Simulation summary

| crystal | symmetry | system | method | result |
|---|---|---|---|---|
| trigonal Fe2Si | P-3m1 | biaxially strained by -0.5% in the (0001) plane | DFT-r2SCAN | net magnetic moment 0.68 μB/atom |
| MgHf2N | R-3m | started as C2/m | DFT-r2SCAN | formation energy -0.98 eV/atom |
| trigonal PdAu2In | P3m1 | uniaxially strained by -0.75% along [11-20] | WC | density of states within about 0.2 eV of the Fermi level 0.359 states/eV per atom; mean Fermi velocity 7.502 10⁵ m/s; energy relative to the unstrained cell -0.018 meV/atom; uniaxial stress, positive in tension 0.002 GPa |
| rhombohedral BiZnPTe | R-3m | - | DFT-r2SCAN | calculated smallest direct gap 0.737 eV |
| tetragonal TaNi6Sb | P4/mmm | - | PBEsol+DMFT | largest lasting moment of a d shell in the paramagnet 0.122 μB; largest instantaneous moment of a d shell 1.032 μB; mass enhancement of the quasiparticles 1.342 |
| monoclinic Sn2Ge2SeTe3 | Pm | uniaxially strained by +1.6% along [010] | r2SCAN+rVV10 | volume 29.2 Å³/atom |
| rhombohedral RaVF6 | R-3m | - | DFT-PBEsol | largest spin moment on one atom 0.954 μB |
| tetragonal MgPt5Pd2 | I4/mmm | - | DFT-r2SCAN | lattice constant a 3.910 Å; lattice constant c 15.81 Å; density 16.66 g/cm³; mean distance to the nearest neighbour 2.758 Å |
| rhombohedral HfTiFe3Sb2 | R3m | using the HfTiFe3As2 cell parameters | DFT-HSE06 | onset of strong absorption (10 per μm) 2.304 eV; reflectance at 589 nm 44.92 %; refractive index at 589 nm 5.056; extinction coefficient at 589 nm 0.193; refractive index at 193 nm 1.936; extinction coefficient at 193 nm 2.416 |
| orthorhombic Ba3ZnAlSn2 | Imm2 | - | BEEF-vdW | volume 36.5 Å³/atom |
| orthorhombic Sc2TaNbO8 | Pnc2 | under 12 GPa pressure | DFT-PBEsol | volume 10.8 Å³/atom |
| tetragonal Ti8Co3Ag | P4/mmm | - | PET-OMat-S (machine-learned potential) | bulk modulus 130 GPa |
| trigonal K2ZnCoH6 | P-3m1 | - | DFT-r2SCAN | density of states within about 0.2 eV of the Fermi level 0.139 states/eV per atom; spin polarisation near the Fermi level 99.94 %; shear modulus (Hill average) 19.29 GPa; Young's modulus (Hill average) 47.84 GPa; elastic constant C11 46.39 GPa; elastic constant C12 16.18 GPa |
| trigonal Ni2MoS2Se4 | P3m1 | - | rVV10 | reflectance at 589 nm 42.91 %; refractive index at 589 nm 3.377; extinction coefficient at 589 nm 2.122; refractive index at 193 nm 1.569; extinction coefficient at 193 nm 1.462 |
| tetragonal Hf3Te2 | I4/mmm | - | TASK | density of states within about 0.2 eV of the Fermi level 0.328 states/eV per atom |
| triclinic Ca4TiN4 | P-1 | uniaxially strained by -2% along [001] | DFT-r2SCAN | hole mass (harmonic mean over directions) 1.532 m_e; energy relative to the unstrained cell 1.645 meV/atom; uniaxial stress, positive in tension -1.514 GPa |